First-principles data

At the DFT-r2SCAN level, Ca4Cu2Zn3 (#12) shows an interband ε2 at 0.5 eV of 96, an interband ε2 at 0.75 eV of 65, an interband ε2 at 1 eV of 37, an interband ε2 at 1.25 eV of 24, an interband ε2 at 1.5 eV of 16 and an interband ε2 at 2 eV of 7.5.
According to DFT-r2SCAN, Ir2InGa2 (#127) has an interband ε2 at 0.5 eV of 90, an interband ε2 at 0.75 eV of 51, an interband ε2 at 1 eV of 38, an interband ε2 at 1.25 eV of 24, an interband ε2 at 1.5 eV of 16 and an interband ε2 at 2 eV of 15.
According to DFT-r2SCAN, Zr4CS5 (C2/m) has an interband ε2 at 3 eV of 7.9 and an interband ε2 at 5 eV of 7.0.
According to DFT-r2SCAN, Cu5Sb2 (#72) has an interband ε2 at 0.5 eV of 73, an interband ε2 at 0.75 eV of 41, an interband ε2 at 1 eV of 31, an interband ε2 at 1.25 eV of 31, an interband ε2 at 1.5 eV of 22 and an interband ε2 at 2 eV of 25.
At the DFT-r2SCAN level, La3RuAg2 (Immm) shows an interband ε2 at 3 eV of 14 and an interband ε2 at 5 eV of 4.1.
At the DFT-r2SCAN level, Mg2Cu3Ga4 (#69) shows an interband ε2 at 0.5 eV of 65, an interband ε2 at 0.75 eV of 50, an interband ε2 at 1 eV of 52, an interband ε2 at 1.25 eV of 54, an interband ε2 at 1.5 eV of 54 and an interband ε2 at 2 eV of 34.
According to DFT-r2SCAN, Hf3Co2Rh (#65) has an interband ε2 at 0.5 eV of 41, an interband ε2 at 0.75 eV of 40, an interband ε2 at 1 eV of 26, an interband ε2 at 1.25 eV of 17, an interband ε2 at 1.5 eV of 13 and an interband ε2 at 2 eV of 15.
According to DFT-r2SCAN, Hf2Rh5Au (Pbam) has an interband ε2 at 0.5 eV of 52, an interband ε2 at 0.75 eV of 48, an interband ε2 at 1 eV of 37, an interband ε2 at 1.25 eV of 31, an interband ε2 at 1.5 eV of 24 and an interband ε2 at 2 eV of 15.
According to DFT-r2SCAN, Hf4PdAg (#123) has an interband ε2 at 3 eV of 17 and an interband ε2 at 5 eV of 8.9.
According to DFT-r2SCAN, BaAu2GaAl (#119) has an interband ε2 at 0.5 eV of 21, an interband ε2 at 0.75 eV of 16, an interband ε2 at 1 eV of 16, an interband ε2 at 1.25 eV of 22, an interband ε2 at 1.5 eV of 24 and an interband ε2 at 2 eV of 24.
According to DFT-r2SCAN, MgInGa4 (#216) has an interband ε2 at 0.5 eV of 212, an interband ε2 at 0.75 eV of 158, an interband ε2 at 1 eV of 81, an interband ε2 at 1.25 eV of 59, an interband ε2 at 1.5 eV of 39 and an interband ε2 at 2 eV of 18.
At the DFT-r2SCAN level, Zr10GeBi6 (#162) shows an interband ε2 at 3 eV of 13 and an interband ε2 at 5 eV of 13.